DFT results

HSE06 on r²SCAN geometries run on crystalline germanium (Fd-3m) with 6.8×10²⁰ cm⁻³ of gallium impurities occupying 1.56% of the lattice sites, periodic neutral impurities, r2SCAN lattice of the undoped host, spin-orbit coupling neglected, conduction band minimum taken at the L point (remark: this method missed its lab check) finished: optical bandgap increase of the undoped host with as many holes in a homogeneous neutralizing background = 0.588 eV, hole optical mass in the jellium-doped pure host at equal carrier density = 0.289 mₑ, unscreened plasma energy Ep of the host crystal with the same hole density compensated by jellium instead of dopant ions = 1.80 eV
r²SCAN run on Zn-doped GaN (P63mc, 2.08% of Ga sites substituted, 9.2×10²⁰ cm⁻³), regularly spaced neutral dopants, constrained to the pristine r2SCAN cell, no SO coupling (remark: the same calculation in HSE06 missed its lab check) finished: absorption-edge blueshift of the pristine host in the rigid-band approximation (RBA) at equivalent hole doping = 0.229 eV, optical effective mass m*_opt (undoped host, rigid bands, same hole concentration) = 1.46 mₑ, rigid-band unscreened plasma energy of the pristine host at equal hole density = 0.931 eV
LAK on r²SCAN geometries run on crystalline germanium (Fd-3m) doped to 1.4×10²¹ cm⁻³ with substitutional aluminum (3.12 atomic percent), periodic neutral impurities, r2SCAN lattice of the undoped host, spin-orbit coupling neglected, conduction band minimum taken at the L point (remark: the same calculation in HSE06 missed its lab check) finished: increase in the optical gap ΔEg,opt = 0.846 eV, m*_opt (holes) = 0.332 mₑ, unscreened plasma frequency = 2.38 eV
r²SCAN run on ZnO (space group P63mc) doped with 1.2×10²¹ cm⁻³ F (2.78% of the O sublattice), regularly spaced neutral dopants, constrained to the pristine r2SCAN cell, no SO coupling (remark: the same calculation in HSE06 missed its lab check) finished: Burstein–Moss shift of the undoped host at the same electron concentration in the rigid-band approximation = 1.353 eV, m*_opt (undoped host, rigid bands, same electron concentration) = 0.470 mₑ, unscreened Drude plasma frequency of the pure host with equivalent rigid-band electron doping = 1.86 eV
r²SCAN run on Hf-substituted R3m InGaZnO4 (Ga-site fraction 4%, dopant density 4.9×10²⁰ cm⁻³), layered Ga/Zn ordering, periodically repeated neutral impurities, r2SCAN lattice of the pure host crystal, spin-orbit coupling not included (remark: the same calculation in HSE06 missed its lab check) finished: Burstein–Moss shift of the undoped host at the same electron concentration in the rigid-band approximation = 0.794 eV, m*_opt (undoped host, rigid bands, same electron concentration) = 0.354 mₑ, unscreened Drude plasma frequency of the pure host with equivalent rigid-band electron doping = 1.38 eV
r²SCAN run on Si-doped ZnO (P63mc, 2.08% of Zn sites substituted, 8.8×10²⁰ cm⁻³), regularly spaced neutral dopants, constrained to the pristine r2SCAN cell, no SO coupling (remark: the same calculation in HSE06 missed its lab check) finished: Burstein–Moss shift of the undoped host at the same electron concentration in the rigid-band approximation = 1.648 eV, m*_opt (undoped host, rigid bands, same electron concentration) = 0.523 mₑ, unscreened Drude plasma frequency of the pure host with equivalent rigid-band electron doping = 2.16 eV
r²SCAN run on InAs (F-43m) with Si on 1.56% of the In sites (2.8×10²⁰ cm⁻³), periodic array of neutral dopants, at the undoped r2SCAN+rVV10 lattice, no spin-orbit coupling (remark: the same calculation in HSE06 missed its lab check; the sampled k-points may miss some valleys) finished: optical band gap widening (undoped host, same electron concentration, jellium background) = 1.287 eV, optical effective mass of the undoped host with the same number of electrons added in a jellium background = 0.233 mₑ, unscreened ωp of the jellium-compensated pristine host at equal electron concentration = 1.28 eV
HSE06 on r²SCAN geometries run on β-Ga2O3:Sn (C2/m) with [Sn] = 3.2×10²¹ cm⁻³ (8.33% of the Ga sites), uncharged dopants in a regular array, each next to 6 oxygen atoms, r2SCAN lattice as before doping, mirror-only site symmetry, SOC ignored (remark: this method missed its lab check) finished: Burstein–Moss shift of the undoped host at the same electron concentration in the rigid-band approximation = 1.958 eV, m*_opt (undoped host, rigid bands, same electron concentration) = 0.564 mₑ, unscreened Drude plasma frequency of the pure host with equivalent rigid-band electron doping = 2.78 eV
TASK on r²SCAN geometries run on In2O3 (Ia-3) with W on 3.12% of the In sites (9.5×10²⁰ cm⁻³), periodic array of neutral dopants, site beside 6 O, at the undoped r2SCAN lattice, site symmetry 2, no spin-orbit coupling (remark: the same calculation in HSE06 missed its lab check; another form is close in energy, and other methods may prefer it) finished: Burstein–Moss shift of the undoped host at the same electron concentration in the rigid-band approximation = 1.128 eV, m*_opt (undoped host, rigid bands, same electron concentration) = 0.397 mₑ, unscreened Drude plasma frequency of the pure host with equivalent rigid-band electron doping = 1.82 eV
LAK on r²SCAN geometries run on InP:Se (F-43m, N_Se = 3.1×10²⁰ cm⁻³, 1.56% of P sites), periodic dopant array, charge state q = 0, cell fixed to the undoped r2SCAN+rVV10 lattice, no SOC (remark: the same calculation in HSE06 missed its lab check; the sampled k-points may miss some valleys) finished: optical band gap widening (undoped host, same electron concentration, jellium background) = 0.806 eV, optical effective mass of the undoped host with the same number of electrons added in a jellium background = 0.280 mₑ, unscreened ωp of the jellium-compensated pristine host at equal electron concentration = 1.23 eV
TASK on r²SCAN geometries run on Ge (Fd-3m) with Tl on 0.781% of the Ge sites (3.4×10²⁰ cm⁻³), periodic array of neutral dopants, at the undoped r2SCAN lattice, no spin-orbit coupling, conduction band edge taken at L (remark: the same calculation in HSE06 missed its lab check) finished: increase in the optical gap ΔEg,opt = 0.349 eV, m*_opt (holes) = 0.261 mₑ, unscreened plasma frequency = 1.34 eV
TASK on r²SCAN geometries run on InAs:Mg (F-43m, N_Mg = 6.6×10²⁰ cm⁻³, 3.7% of In sites), periodic dopant array, charge state q = 0, cell fixed to the undoped r2SCAN+rVV10 lattice, no SOC (remark: the same calculation in HSE06 missed its lab check) finished: absorption-edge blueshift of the pristine host in the rigid-band approximation (RBA) at equivalent hole doping = 0.403 eV, optical effective mass m*_opt (undoped host, rigid bands, same hole concentration) = 0.464 mₑ, rigid-band unscreened plasma energy of the pristine host at equal hole density = 1.40 eV
HSE06 on r²SCAN geometries run on crystalline germanium (Fd-3m) doped to 1.4×10²¹ cm⁻³ with substitutional bismuth (3.12 atomic percent), periodic neutral impurities, r2SCAN lattice of the undoped host, spin-orbit coupling neglected, conduction band minimum taken at the L point (remark: this method missed its lab check) finished: Burstein–Moss shift of the undoped host at the same electron concentration in the rigid-band approximation = 0.596 eV, m*_opt (undoped host, rigid bands, same electron concentration) = 0.203 mₑ, unscreened Drude plasma frequency of the pure host with equivalent rigid-band electron doping = 3.05 eV
LAK on r²SCAN geometries run on crystalline germanium (Fd-3m) with 6.8×10²⁰ cm⁻³ of phosphorus impurities occupying 1.56% of the lattice sites, periodic neutral impurities, r2SCAN lattice of the undoped host, spin-orbit coupling neglected, conduction band minimum taken at the L point (remark: the same calculation in HSE06 missed its lab check) finished: Burstein–Moss shift of the undoped host at the same electron concentration in the rigid-band approximation = 0.370 eV, m*_opt (undoped host, rigid bands, same electron concentration) = 0.180 mₑ, unscreened Drude plasma frequency of the pure host with equivalent rigid-band electron doping = 2.29 eV
r²SCAN run on S-doped GaN (P63mc, 1.39% of N sites substituted, 6.1×10²⁰ cm⁻³), regularly spaced neutral dopants, constrained to the pristine r2SCAN cell, no SO coupling (remark: the same calculation in HSE06 missed its lab check) finished: Burstein–Moss shift of the undoped host at the same electron concentration in the rigid-band approximation = 1.088 eV, m*_opt (undoped host, rigid bands, same electron concentration) = 0.370 mₑ, unscreened Drude plasma frequency of the pure host with equivalent rigid-band electron doping = 1.51 eV
HSE06 on r²SCAN geometries run on InGaZnO4 in the R3m structure with 25% Sn occupancy of the Ga positions (dopant density 3.1×10²¹ cm⁻³), layered Ga/Zn ordering, periodically repeated neutral impurities, r2SCAN lattice of the pure host crystal, spin-orbit coupling not included (remark: this method missed its lab check) finished: Burstein–Moss shift of the undoped host at the same electron concentration in the rigid-band approximation = 2.012 eV, m*_opt (undoped host, rigid bands, same electron concentration) = 0.637 mₑ, unscreened Drude plasma frequency of the pure host with equivalent rigid-band electron doping = 2.58 eV
HSE06 on r²SCAN geometries run on InGaZnO4 in the R3m structure with 11.1% Hf occupancy of the Ga positions (dopant density 1.4×10²¹ cm⁻³), layered Ga/Zn ordering, periodically repeated neutral impurities, r2SCAN lattice of the pure host crystal, spin-orbit coupling not included (remark: this method missed its lab check) finished: Burstein–Moss shift of the undoped host at the same electron concentration in the rigid-band approximation = 1.341 eV, m*_opt (undoped host, rigid bands, same electron concentration) = 0.455 mₑ, unscreened Drude plasma frequency of the pure host with equivalent rigid-band electron doping = 2.03 eV
HSE06 on r²SCAN geometries run on InGaZnO4 (R3m) with Ta on 11.1% of the In sites (1.4×10²¹ cm⁻³), crystal with Ga and Zn in separate layers, periodic array of neutral dopants, at the undoped r2SCAN lattice, no spin-orbit coupling (remark: this method missed its lab check) finished: Burstein–Moss shift of the undoped host at the same electron concentration in the rigid-band approximation = 1.902 eV, m*_opt (undoped host, rigid bands, same electron concentration) = 0.619 mₑ, unscreened Drude plasma frequency of the pure host with equivalent rigid-band electron doping = 2.46 eV
TASK on r²SCAN geometries run on GaAs:Ge (F-43m, N_Ge = 3.4×10²⁰ cm⁻³, 1.56% of Ga sites), regularly spaced neutral dopants, constrained to the pristine r2SCAN cell, no SO coupling (remark: the same calculation in HSE06 missed its lab check) finished: Burstein–Moss shift of the undoped host at the same electron concentration in the rigid-band approximation = 0.592 eV, m*_opt (undoped host, rigid bands, same electron concentration) = 0.189 mₑ, unscreened Drude plasma frequency of the pure host with equivalent rigid-band electron doping = 1.58 eV
TASK on r²SCAN geometries run on crystalline germanium (Fd-3m) with 2.0×10²⁰ cm⁻³ of arsenic impurities occupying 0.463% of the lattice sites, periodic neutral impurities, r2SCAN lattice of the undoped host, spin-orbit coupling neglected, conduction band minimum taken at the L point (remark: the same calculation in HSE06 missed its lab check) finished: Burstein–Moss shift of the undoped host at the same electron concentration in the rigid-band approximation = 0.299 eV, m*_opt (undoped host, rigid bands, same electron concentration) = 0.140 mₑ, unscreened Drude plasma frequency of the pure host with equivalent rigid-band electron doping = 1.41 eV
r²SCAN run on GaAs:Sn (F-43m, N_Sn = 3.4×10²⁰ cm⁻³, 1.56% of Ga sites), regularly spaced neutral dopants, constrained to the pristine r2SCAN cell, no SO coupling (remark: the same calculation in HSE06 missed its lab check) finished: Burstein–Moss shift of the undoped host at the same electron concentration in the rigid-band approximation = 0.667 eV, m*_opt (undoped host, rigid bands, same electron concentration) = 0.176 mₑ, unscreened Drude plasma frequency of the pure host with equivalent rigid-band electron doping = 1.64 eV
HSE06 on r²SCAN geometries run on InP (F-43m) with S on 3.12% of the P sites (6.1×10²⁰ cm⁻³), periodic array of neutral dopants, at the undoped r2SCAN+rVV10 lattice, no spin-orbit coupling (remark: this method missed its lab check) finished: Burstein–Moss shift of the undoped host at the same electron concentration in the rigid-band approximation = 1.084 eV, m*_opt (undoped host, rigid bands, same electron concentration) = 0.268 mₑ, unscreened Drude plasma frequency of the pure host with equivalent rigid-band electron doping = 1.78 eV
TASK on r²SCAN geometries run on Ge (Fd-3m) with Bi on 1.56% of the Ge sites (6.8×10²⁰ cm⁻³), periodic array of neutral dopants, at the undoped r2SCAN lattice, no spin-orbit coupling, conduction band edge taken at L (remark: the same calculation in HSE06 missed its lab check) finished: Burstein–Moss shift of the undoped host at the same electron concentration in the rigid-band approximation = 0.540 eV, m*_opt (undoped host, rigid bands, same electron concentration) = 0.166 mₑ, unscreened Drude plasma frequency of the pure host with equivalent rigid-band electron doping = 2.38 eV
r²SCAN run on InAs:Se (F-43m, N_Se = 5.6×10²⁰ cm⁻³, 3.12% of As sites), periodic dopant array, charge state q = 0, cell fixed to the undoped r2SCAN+rVV10 lattice, no SOC (remark: the same calculation in HSE06 missed its lab check) finished: Burstein–Moss shift of the undoped host at the same electron concentration in the rigid-band approximation = 1.426 eV, m*_opt (undoped host, rigid bands, same electron concentration) = 0.237 mₑ, unscreened Drude plasma frequency of the pure host with equivalent rigid-band electron doping = 1.80 eV
HSE06 on r²SCAN geometries run on bulk InP (F-43m) in which Sn substitutes for 6.25% of the In (N_Sn = 1.2×10²¹ cm⁻³), periodic dopant array, charge state q = 0, cell fixed to the undoped r2SCAN+rVV10 lattice, no SOC (remark: this method missed its lab check; the sampled k-points may miss some valleys) finished: optical band gap widening (undoped host, same electron concentration, jellium background) = 1.182 eV, optical effective mass of the undoped host with the same number of electrons added in a jellium background = 0.290 mₑ, unscreened ωp of the jellium-compensated pristine host at equal electron concentration = 2.41 eV
r²SCAN run on bulk GaAs (F-43m) in which C substitutes for 6.25% of the As (N_C = 1.4×10²¹ cm⁻³), regularly spaced neutral dopants, constrained to the pristine r2SCAN cell, no SO coupling (remark: the same calculation in HSE06 missed its lab check) finished: increase in the optical gap ΔEg,opt = 0.379 eV, m*_opt (holes) = 0.455 mₑ, unscreened plasma frequency = 2.04 eV
LAK on r²SCAN geometries run on SnO2 (P42/mnm) doped on the Sn site at an atomic ratio W/(W + Sn) = 2.08% (5.7×10²⁰ cm⁻³), regularly spaced neutral dopants, constrained to the pristine r2SCAN cell, no SO coupling (remark: the same calculation in HSE06 missed its lab check) finished: Burstein–Moss shift of the undoped host at the same electron concentration in the rigid-band approximation = 0.990 eV, m*_opt (undoped host, rigid bands, same electron concentration) = 0.350 mₑ, unscreened Drude plasma frequency of the pure host with equivalent rigid-band electron doping = 1.50 eV
r²SCAN run on SnO2 (P42/mnm) doped on the Sn site at an atomic ratio W/(W + Sn) = 3.12% (8.6×10²⁰ cm⁻³), regularly spaced neutral dopants, constrained to the pristine r2SCAN cell, no SO coupling (remark: the same calculation in HSE06 missed its lab check) finished: Burstein–Moss shift of the undoped host at the same electron concentration in the rigid-band approximation = 1.279 eV, m*_opt (undoped host, rigid bands, same electron concentration) = 0.377 mₑ, unscreened Drude plasma frequency of the pure host with equivalent rigid-band electron doping = 1.78 eV
r²SCAN run on InP (F-43m) with Ge on 6.25% of the P sites (1.2×10²¹ cm⁻³), periodic array of neutral dopants, at the undoped r2SCAN+rVV10 lattice, no spin-orbit coupling (remark: the same calculation in HSE06 missed its lab check) finished: absorption-edge blueshift of the pristine host in the rigid-band approximation (RBA) at equivalent hole doping = 0.519 eV, optical effective mass m*_opt (undoped host, rigid bands, same hole concentration) = 0.540 mₑ, rigid-band unscreened plasma energy of the pristine host at equal hole density = 1.77 eV
TASK on r²SCAN geometries run on GaN (P63mc) with Mg on 2.78% of the Ga sites (1.2×10²¹ cm⁻³), periodic array of neutral dopants, at the undoped r2SCAN lattice, no spin-orbit coupling (remark: the same calculation in HSE06 missed its lab check) finished: absorption-edge blueshift of the pristine host in the rigid-band approximation (RBA) at equivalent hole doping = 0.279 eV, optical effective mass m*_opt (undoped host, rigid bands, same hole concentration) = 1.40 mₑ, rigid-band unscreened plasma energy of the pristine host at equal hole density = 1.10 eV
r²SCAN run on bulk InAs (F-43m) in which Ge substitutes for 6.25% of the As (N_Ge = 1.1×10²¹ cm⁻³), periodic dopant array, charge state q = 0, cell fixed to the undoped r2SCAN+rVV10 lattice, no SOC (remark: the same calculation in HSE06 missed its lab check) finished: absorption-edge blueshift of the pristine host in the rigid-band approximation (RBA) at equivalent hole doping = 0.555 eV, optical effective mass m*_opt (undoped host, rigid bands, same hole concentration) = 0.499 mₑ, rigid-band unscreened plasma energy of the pristine host at equal hole density = 1.75 eV
LAK on r²SCAN geometries run on SnO2 (P42/mnm) with Ta on 6.25% of the Sn sites (1.7×10²¹ cm⁻³), periodic array of neutral dopants, at the undoped r2SCAN lattice, no spin-orbit coupling (remark: the same calculation in HSE06 missed its lab check; dopant states pin the Fermi level, so the carrier count is an estimate) finished: Burstein–Moss shift of the undoped host at the same electron concentration in the rigid-band approximation = 1.557 eV, m*_opt (undoped host, rigid bands, same electron concentration) = 0.423 mₑ, unscreened Drude plasma frequency of the pure host with equivalent rigid-band electron doping = 2.08 eV